Calculated properties

compound  symmetry  system  functional  remark  D(E) averaged from about 0.2 eV below to about 0.2 eV above EF [states/eV per atom]
tetragonal BaMgAu2Ga (100)  I-4m2, #119  d_slab = 4.4 Å  PBEsol  doubtful  0.497
Sr3PdSn3Bi2  -  (10-10) film, about 14 Å thick (on the ordered crystal's own axes)  PBEsol  -  0.353